hydroxylated monoclinic HfO2 (-111) facet with 2.3 terminal OH and 2.3 μ-OH groups per nm², P atom (bonded to 3 Cl) of intact adsorbed PCl3, adsorbed at a surface density of 0.76 × 10¹⁴ per cm²; HSE06 ΔSCF on r2SCAN+rVV10 geometries (remark: not checked against measurements; at best metastable, as a reacted form is lower; less sure, as electrons probably drifted into a level that the hole pulls down); P 2p3/2 binding energy shift relative to P bonded to 3 Cl in gas-phase PCl3: -0.89 eV
Mo(110), with half a layer of O in threefold hollows (2×1), P atom (in C4H10O3P; bonded to 3 O and C) of reacted BuPO3H2 (split into C4H10O3P (on Mo) and H (on O)), coverage 0.55 per nm²; r2SCAN ΔSCF on r2SCAN+rVV10 geometries (remark: not checked against measurements; other products may be lower); core-level P 2p3/2 binding-energy shift (relative to P bonded to 3 O and C in gaseous BuPO3H2, after adding the adsorbate-free surface's work function): -0.59 eV; initial-state part of the P 2p3/2 shift (relative to P bonded to 3 O and C in gaseous BuPO3H2, after adding the adsorbate-free surface's work function): 1.66 eV; final-state (screening) part of the P 2p3/2 shift (relative to P bonded to 3 O and C in gaseous BuPO3H2, after adding the adsorbate-free surface's work function): -2.25 eV